At the r2SCAN level, tetragonal U3Si2C2 (001) (#139) (terminated by half a plane of U, with Si, U and C beneath) shows a tensile surface stress τ averaged over in-plane directions of 1.5 N/m.

According to r2SCAN, hexagonal Ag3F4 (10-10) (#176) (Ag-terminated, with F beneath) has a tensile surface stress τ averaged over in-plane directions of 0.9 N/m.

At the r2SCAN level, orthorhombic ZnMnScS4 (011) (#74) (terminated by half a plane of Mn, with Zn beneath) shows a tensile surface stress τ averaged over in-plane directions of -0.4 N/m.

According to r2SCAN, η-Ti3N2 (0001) (#166) (Ti-terminated, with N beneath) has a tensile surface stress τ averaged over in-plane directions of 0.1 N/m.

At the r2SCAN level, monoclinic Nb12O29 (100) (#12) (terminated by half a plane of O, with Nb, O, half a plane of O, Nb, O, O, half a plane of O and Nb beneath) shows a tensile surface stress τ averaged over in-plane directions of 3.5 N/m.

At the r2SCAN level, tetragonal Np2Co2In (110) (#127) (terminated by half a plane of In, with Np beneath) shows a tensile surface stress τ averaged over in-plane directions of 0.3 N/m.

According to r2SCAN, orthorhombic Sr2IrSi3 (001) (#69) (terminated by half a plane of Sr, with 2 Si beneath) has a tensile surface stress τ averaged over in-plane directions of -0.9 N/m.

At the r2SCAN level, the (01-13) surface of Fe3Co4Ge2 (P-3m1) (ending in Fe3Co4Ge2 over Fe3Co4Ge2) shows a tensile surface stress τ averaged over in-plane directions of 2.9 N/m.

At the r2SCAN level, tetragonal Sc2MgPd4Al (101) (#123) (terminated by half a plane of MgAl, with 2 Pd beneath) shows a tensile surface stress τ averaged over in-plane directions of 0.5 N/m.

At the r2SCAN level, orthorhombic LaZn2 (110) (#74) (Zn-terminated, with La beneath) shows a tensile surface stress τ averaged over in-plane directions of 0.8 N/m.

According to r2SCAN, tetragonal LaFe2Ge2 (001) (#139) (terminated by half a plane of La, with Ge beneath) has a tensile surface stress τ averaged over in-plane directions of 1.4 N/m.

At the r2SCAN level, orthorhombic HoPtAl (100) (#62) (Ho-terminated, with Al beneath) shows a tensile surface stress τ averaged over in-plane directions of 1.4 N/m.

At the r2SCAN level, the (101) surface of ZrCoSi (Pnma) (ending in Zr2Si over Co) shows a tensile surface stress τ averaged over in-plane directions of 1.0 N/m.

According to r2SCAN, cubic In3S4 (111) (#227) (terminated by half a plane of In, with In and 3 S beneath) has a tensile surface stress τ averaged over in-plane directions of 1.4 N/m.

At the r2SCAN level, orthorhombic CaCuIn2 (010) (#63) (Ca-terminated, with 2 In beneath) shows a tensile surface stress τ averaged over in-plane directions of 0.3 N/m.

At the r2SCAN level, monoclinic Fe3Si4 (20-1) (#12) (Si-terminated, with Si and Fe beneath) shows a tensile surface stress τ averaged over in-plane directions of 1.9 N/m.

According to r2SCAN, tetragonal CaIn (101) (#139) (Ca-terminated, with Ca and 2 In beneath) has a tensile surface stress τ averaged over in-plane directions of 0.5 N/m.

At the r2SCAN level, tetragonal NdAu2Ge2 (103) (#139) (Au-terminated, with Ge beneath) shows a tensile surface stress τ averaged over in-plane directions of 1.6 N/m.

According to r2SCAN, trigonal Fe5Si (0001) (#164) (terminated by half a plane of Si, with Fe beneath) has a tensile surface stress τ averaged over in-plane directions of 1.4 N/m.

At the r2SCAN level, the (010) surface of VAu5 (Cmmm) (ending in 2 Au over VAu) shows a tensile surface stress τ averaged over in-plane directions of 2.0 N/m.

According to r2SCAN, rock-salt GeSe (311) (terminated by half a plane of Se, with Ge beneath) has a tensile surface stress τ averaged over in-plane directions of -0.4 N/m.

According to r2SCAN+rVV10, the (1-10) surface of C26H20N4O18Tb2 (P-1) (ending in H (out of C2H2O) over H, O (out of CO), H (out of CH), H (out of HO), O (out of HO), C (out of CH), C (out of CO), O, C2HO (out of C2H2O) and C) (remark: 4f levels left out) has a tensile surface stress τ averaged over in-plane directions of 0.1 N/m.

According to r2SCAN, tetragonal CaMnSn (101) (#129) (Sn-terminated, with Mn beneath) has a tensile surface stress τ averaged over in-plane directions of 0.2 N/m.

According to r2SCAN, monoclinic MgNb3O8 (010) (#8) (terminated by half a plane of MgNb3O8, with MgNb3O8 beneath) has a tensile surface stress τ averaged over in-plane directions of 1.5 N/m.

According to r2SCAN, monoclinic In5S7 (010) (#12) (In5S7-terminated, with In5S7 beneath) has a tensile surface stress τ averaged over in-plane directions of 0.7 N/m.

According to r2SCAN, the (001) surface of Magnéli phase V5O9 (P-1) (ending in O over V2O and O) has a tensile surface stress τ averaged over in-plane directions of 1.3 N/m.

According to r2SCAN+U, monoclinic AgNi(CO3)2 (22-1) (#15) (O-terminated, with O and 2 O beneath) has a tensile surface stress τ averaged over in-plane directions of 1.6 N/m.

According to r2SCAN, orthorhombic TaRhP (001) (#62) (Ta-terminated, with P beneath) has a tensile surface stress τ averaged over in-plane directions of 3.2 N/m.

At the r2SCAN level, monoclinic Sr3Ge2N2 (20-1) (#11) (Sr-terminated, with Sr and Ge beneath) shows a tensile surface stress τ averaged over in-plane directions of 0.3 N/m.

According to r2SCAN, cubic Li2Ca (111) (#227) (terminated by half a plane of Li, with Ca beneath) has a tensile surface stress τ averaged over in-plane directions of 0.4 N/m.

At the r2SCAN level, trigonal CaCd2P2 (10-11) (#164) (Cd-terminated, with P beneath) shows a tensile surface stress τ averaged over in-plane directions of 0.7 N/m.

According to r2SCAN, the (10-1) surface of Ba8RhPtAu2 (P2/m) (ending in 2 Ba over 2 Ba and RhPtAu2) has a tensile surface stress τ averaged over in-plane directions of 0.2 N/m.